First-principles data

r²SCAN+rVV10 + harmonic transition-state theory on rescaled rev-vdW-DF2 geometries and vibrations predicts that H out-diffusion at the Si-terminated hexagonal MoSi2(10-11) surface (the most weakly bound atom of an adsorbed layer of 9.8 H atoms/nm² (7 per cell), with the others left on the surface, from its most stable site up to 2.15 Å deep to that on the surface, no tunneling) (remark: not checked against measurements) has a log10 of the rate constant in s⁻¹ (200 °C) of 11.8, a log10 of the rate constant in s⁻¹ (300 °C) of 12.1 and a log10 of the rate constant in s⁻¹ (400 °C) of 12.3. r²SCAN+rVV10 + harmonic transition-state theory on rescaled rev-vdW-DF2 geometries and vibrations gives inward boron diffusion at Al3Ti(110) (Al-terminated) (1.4 B atoms/nm², from its most stable site up to 2.15 Å deep to that 2.15 to 5 Å deep) (remark: not checked against measurements) a log10 of the rate constant in s⁻¹ (200 °C) of -3.0, a log10 of the rate constant in s⁻¹ (300 °C) of -0.2 and a log10 of the rate constant in s⁻¹ (400 °C) of 1.8. rev-vdW-DF2 + harmonic transition-state theory gives inward F diffusion at the RuSi(110) surface (CsCl structure, Ru/Si termination) (the most weakly bound atom of an adsorbed layer of 9.6 F atoms/nm² (7 per cell), with the others left on the surface, from its most stable site on the surface to that up to 2.15 Å deep) (remark: not checked against measurements; metastable, as a structure with another adatom moved lies lower; the saddle leads to a state with a displaced host atom) a log10 of the rate constant in s⁻¹ (200 °C) of -28.6, a log10 of the rate constant in s⁻¹ (300 °C) of -21.4 and a log10 of the rate constant in s⁻¹ (400 °C) of -16.3. BEEF-vdW + harmonic transition-state theory on rescaled rev-vdW-DF2 geometries and vibrations gives C migration at W(100) (toward the bulk) (1.2 C atoms/nm², from its most stable site on the surface to that up to 2.15 Å deep) (remark: the same calculation in rev-vdW-DF2 missed its lab check) a log10 of the rate constant in s⁻¹ (200 °C) of -15.3, a log10 of the rate constant in s⁻¹ (300 °C) of -10.3 and a log10 of the rate constant in s⁻¹ (400 °C) of -6.8. RPBE + harmonic transition-state theory on rescaled rev-vdW-DF2 geometries and vibrations predicts that inward diffusion of C at the Al-terminated γ-TiAl(110) surface (indices of the four-atom cell, 1.5 C atoms/nm², from its most stable site up to 2.15 Å deep to that 2.15 to 5 Å deep) (remark: not checked against measurements; a whole plane shifted sideways, so it may depend on the slab's size) has a log10 of the rate constant in s⁻¹ (200 °C) of -13.0, a log10 of the rate constant in s⁻¹ (300 °C) of -8.4 and a log10 of the rate constant in s⁻¹ (400 °C) of -5.2. r²SCAN+rVV10 + harmonic transition-state theory on rescaled rev-vdW-DF2 geometries and vibrations gives near-surface outward diffusion of atomic O in the Sc-terminated ScSi(010) slab (axes c < a < b, 1.7 O atoms/nm², from its most stable site up to 2.15 Å deep to that on the surface) (remark: not checked against measurements; run without spin, though it may be magnetic) a log10 of the rate constant in s⁻¹ (200 °C) of -2.0, a log10 of the rate constant in s⁻¹ (300 °C) of 0.6 and a log10 of the rate constant in s⁻¹ (400 °C) of 2.4. BEEF-vdW + harmonic transition-state theory on rescaled rev-vdW-DF2 geometries and vibrations gives N migration at Cu(100) (toward the bulk) (the most weakly bound atom of an adsorbed layer of 5.1 N atoms/nm² (3 per cell), with the others left on the surface, from its most stable site on the surface to that up to 2.15 Å deep) (remark: not checked against measurements; metastable, as a structure with two adatoms bonded lies lower) a log10 of the rate constant in s⁻¹ (200 °C) of -1.0, a log10 of the rate constant in s⁻¹ (300 °C) of 1.5 and a log10 of the rate constant in s⁻¹ (400 °C) of 3.2. BEEF-vdW + harmonic transition-state theory on rescaled rev-vdW-DF2 geometries and vibrations gives near-surface P out-diffusion in Pd(111) (1.7 P atoms/nm², from its most stable site 2.15 to 4.3 Å deep to that up to 2.15 Å deep) (remark: not checked against measurements) a log10 of the rate constant in s⁻¹ (200 °C) of -9.3, a log10 of the rate constant in s⁻¹ (300 °C) of -5.4 and a log10 of the rate constant in s⁻¹ (400 °C) of -2.7. BEEF-vdW + harmonic transition-state theory on rescaled rev-vdW-DF2 geometries and vibrations gives inward oxygen diffusion at ZrSi2(021) (Si-terminated) (axes c < a < b, the most weakly bound atom of an adsorbed layer of 4.9 O atoms/nm² (3 per cell), with the others left on the surface, from its most stable site on the surface to that up to 2.58 Å deep) (remark: not checked against measurements) a log10 of the rate constant in s⁻¹ (200 °C) of -7.1, a log10 of the rate constant in s⁻¹ (300 °C) of -3.6 and a log10 of the rate constant in s⁻¹ (400 °C) of -1.1. transition-state theory on r²SCAN+rVV10 gives the reaction Sn-O + H2 → Sn-H + H-O of one molecule with one Sn-O bond in ZnSnO3 (amorphous) (at one 2 Å bond picked as typical, with the attacked Sn bonded to 5 O, and the leaving O to 2 Sn and 1 Zn at angles of 126° and 132° to the bond) (remark: not checked against measurements; a learned potential made the glass; may be several orders of magnitude too high; the search is unsure in glasses with a metal; reducing the cations instead may be far more favourable; the attacked bond doesn't fully break; no tunnelling or back reaction) a log10 of the rate constant in s⁻¹ (once the molecule is beside the bond, 25 °C) of -5.3 and a log10 of the rate per bond in s⁻¹ (in equilibrium with the gas at 1 bar, 25 °C) of -19.1. transition-state theory on r²SCAN+rVV10 gives the reaction Si-O + H2 → Si-H + H-O of one molecule with one Si-O bond in densified form of amorphous SiO2 (at one 1.65 Å bond picked for a low transition state, with the attacked Si bonded to 4 O, and the leaving O to 2 Si at an angle of 124° to the bond) (remark: not checked against measurements; the glass is a bond-switching model; may be several orders of magnitude too high; no tunnelling or back reaction) a log10 of the rate constant in s⁻¹ (once the molecule is beside the bond, 25 °C) of -11.8 and a log10 of the rate per bond in s⁻¹ (in equilibrium with the gas at 1 bar, 25 °C) of -24.6. RPBE + harmonic transition-state theory on rescaled rev-vdW-DF2 geometries and vibrations predicts that inward N diffusion at the C54 TiSi2(131) surface with Si/Ti termination (axes a < b < c, the most weakly bound atom of an adsorbed layer of 5.4 N atoms/nm² (4 per cell), with the others left on the surface, from its most stable site up to 2.15 Å deep to that 2.15 to 4.3 Å deep) (remark: not checked against measurements; metastable, as a structure with a displaced host atom lies lower) has a log10 of the rate constant in s⁻¹ (200 °C) of -7.2, a log10 of the rate constant in s⁻¹ (300 °C) of -3.7 and a log10 of the rate constant in s⁻¹ (400 °C) of -1.2.